Computed values

CH3CO adsorbed on Ru(10-11)
functional: rev-vdW-DF2
shortest bond from adsorbate C to surface Ru: 2.10 Å
shortest bond from adsorbate O to surface Ru: 2.08 Å
C-H bond length within the adsorbate: 1.10 Å
C-C bond length within the adsorbate: 1.51 Å
C-O bond length within the adsorbate: 1.39 Å